- Ti4S4TeSe3 (P3m1, #156): LDA (remark: doubtful: it includes the strain energy of another functional's geometry) ΔH_mix relative to TiSSe (P3m1) and TiSTe (P3m1) 0.893 meV atom⁻¹